Computed values

Within PBEsol on r²SCAN+rVV10 geometries, an unsupported (110) nanosheet comprising 8 cationic layers of orthorhombic Pca21-HfO2 (polar axis c, with 3 HCl taken up on each face per 36 Å² cell) (remark: not checked against measurements; some molecules are loosely bound and turn easily; sensitive to the arrangement of H) is found to have an absolute vacuum-level difference between the two surfaces of 0.19 eV.
Within r²SCAN+rVV10, an unsupported (110) nanosheet comprising 8 cationic layers of orthorhombic Pca21-ZrO2 (polar axis c, with 1 HCl taken up on each face per 37 Å² cell) (remark: not checked against measurements; sensitive to the arrangement of H) is found to have an absolute vacuum-level difference between the two surfaces of 0.00 eV and an IE shift vs. bare film (from bulk Ev, avg. of both faces) of 1.93 eV.